DFT results

crystal; space group; system; functional; remark; result
Ti3Sc; P6_3/mmc; neutral vacant Sc site, 24-atom simulation cell; r2SCAN; -; density of electronic states g(E) within roughly 0.4 eV on either side of the Fermi level 1.293 states/eV per atom
Au3Pt; C2/m; neutral H at an interstitial site, 32-atom simulation cell; rMS-RPBEl; -; density of electronic states g(E) within roughly 0.4 eV on either side of the Fermi level 0.300 states/eV per atom
Ti2PdNi; Pm; -; vdW-DF3-opt2; -; density of electronic states g(E) within roughly 0.4 eV on either side of the Fermi level 1.095 states/eV per atom
Ag11CdY6Sr12; Amm2; -; HSE12s; -; density of electronic states g(E) within roughly 0.4 eV on either side of the Fermi level 0.757 states/eV per atom
TlPdYb; P31m; Zn atom occupying a Tl lattice site, 1/9 substitution; HISS; doubtful; density of electronic states g(E) within roughly 0.4 eV on either side of the Fermi level 0.366 states/eV per atom
NiAs-type PtSn; P63/mmc; Zr substituting for Sn, 1 in 16; r2SCAN+D3(BJ)-ATM; -; density of electronic states g(E) within roughly 0.4 eV on either side of the Fermi level 0.338 states/eV per atom
Ag2HfCaSb4; P4mm; neutral Sb self-interstitial, 32-atom simulation cell; r2SCAN+D3(BJ)-ATM; -; density of electronic states g(E) within roughly 0.4 eV on either side of the Fermi level 0.338 states/eV per atom
Pd6NbSc; P4/mmm; -; LAK; -; density of electronic states g(E) within roughly 0.4 eV on either side of the Fermi level 0.416 states/eV per atom
Ti5Si3; P63/mcm; Cu substituting for Si, 16.7% Cu; PBEsol; -; density of electronic states g(E) within roughly 0.4 eV on either side of the Fermi level 0.825 states/eV per atom
TaMo4Si3; C2/c; neutral Mo vacancy, 32-atom cell; HSE06; -; density of electronic states g(E) within roughly 0.4 eV on either side of the Fermi level 0.476 states/eV per atom
PtGe2; Pnnm; Zn atom occupying a Pt lattice site, 1/8 substitution; WC; -; density of electronic states g(E) within roughly 0.4 eV on either side of the Fermi level 0.317 states/eV per atom
quadruple perovskite YFe4Cu3O12; Im-3; Ir substituting for Fe, 1 in 8; PBEsol; -; "density of electronic states g(E) within roughly 0.4 eV on either side of the Fermi level 0.638 states/eV per atom; spin polarization near the Fermi level -29.52 %; net spin magnetisation per cell 10.24 μB; largest local magnetic moment (spin contribution) 1.326 μB"
V6MoMn; Cmmm; -; PBEsol; -; density of electronic states g(E) within roughly 0.4 eV on either side of the Fermi level 1.126 states/eV per atom
Al5Ga2Ag; C2/m; Cu atom occupying an Ag lattice site, 1/4 substitution; r2SCAN; -; density of electronic states g(E) within roughly 0.4 eV on either side of the Fermi level 0.318 states/eV per atom
Ga5Mg; R32; -; OFR2; doubtful; density of electronic states g(E) within roughly 0.4 eV on either side of the Fermi level 0.350 states/eV per atom
InSb-IV; Cmcm; vanadium atom occupying an In lattice site (site 2 of 2), 1/12 substitution; BEEF-vdW; -; "density of electronic states g(E) within roughly 0.4 eV on either side of the Fermi level 0.413 states/eV per atom; spin polarization near the Fermi level 13.49 %; net spin magnetisation per cell 2.675 μB; largest local magnetic moment (spin contribution) 2.426 μB"
CdY2Ge2; P4/mbm; -; BEEF-vdW; -; density of electronic states g(E) within roughly 0.4 eV on either side of the Fermi level 0.324 states/eV per atom
SnZn4La2Ge3; P-4m2; -; r2SCAN; -; density of electronic states g(E) within roughly 0.4 eV on either side of the Fermi level 0.373 states/eV per atom
In3Se2; R-3m; neutral Ar at an interstitial site, 35-atom simulation cell; TASK; -; density of electronic states g(E) within roughly 0.4 eV on either side of the Fermi level 0.190 states/eV per atom
Hf3Pd4; R-3; Mn substituting for Hf, 1 in 12; r2SCAN; -; "density of electronic states g(E) within roughly 0.4 eV on either side of the Fermi level 0.572 states/eV per atom; spin polarization near the Fermi level 0.72 %; net spin magnetisation per cell 4.045 μB; largest local magnetic moment (spin contribution) 4.234 μB"
AgBa2O3; Immm; Sb atom occupying an Ag lattice site, 1/5 substitution; PBEsol; -; density of electronic states g(E) within roughly 0.4 eV on either side of the Fermi level 0.112 states/eV per atom
AgPt3Ca2Ge4; P-4m2; -; r2SCAN; -; density of electronic states g(E) within roughly 0.4 eV on either side of the Fermi level 0.416 states/eV per atom
Ga12FeMn; Amm2; -; r2SCAN+SOC; -; density of electronic states g(E) within roughly 0.4 eV on either side of the Fermi level 0.333 states/eV per atom
Ti8C5; R-3m; Al atom occupying a Ti lattice site (3-fold site), 1/16 substitution; HSE06; -; density of electronic states g(E) within roughly 0.4 eV on either side of the Fermi level 0.318 states/eV per atom